Within DFT-r2SCAN, the monoclinic thallium copper zirconium sulfide Tl2Cu2ZrS4(010) surface in C2/m, no. 12 (5.6 Å slab) is found to have a calculated min. direct gap of 1.261 eV.
Within DFT-HSE06, the H(i)⁰ defect in orthorhombic calcium fluoride CaF2 in Pnma, no. 62 (24-atom supercell, Ca-rich conditions) is found to have a formation enthalpy of 3.40 eV.
the trigonal ytterbium zinc arsenide YbZn2As2(11-20) surface in P-3m1, no. 164 (4.1 Å slab) was studied in r2SCAN+SOC (remark: doubtful: it includes the strain energy of another functional's geometry), where its E_surf equals 0.74 J/m².
The Zr(Mg) defect in hexagonal MgB2 (sublattice concentration 1/24) was studied in DFT-PBEsol, where its average DOS within approximately ±0.4 eV of the Fermi level equals 0.216 states/eV per atom.
Within vdW-DF2, the B(C) defect (site 2 of 3) in rhombohedral titanium tungsten carbide Ti4W4C5 in R3m, no. 160 (sublattice concentration 1/10) is found to have an average DOS within approximately ±0.4 eV of the Fermi level of 0.523 states/eV per atom.
The V(Sr)⁰ defect (site 3 of 3) in monoclinic strontium tin oxide Sr6Sn2O in P2_1/c, no. 14 (vs. pure elements, 36 atoms/cell) was studied in PET-OMat-S (machine-learned potential), where its formation enthalpy equals 0.75 eV.
Within r2SCAN+SOC, the orthorhombic PtPd5GeSi2(010) surface in Amm2, no. 38 (22.3 Å slab) (remark: doubtful: it includes the strain energy of another functional's geometry) is found to have an E_surf of 1.51 J/m².
Within r2SCAN+SOC, the (110) surface of ScPt2In in P4/mmm (7.3 Å film) is found to have a WF of 4.33 eV.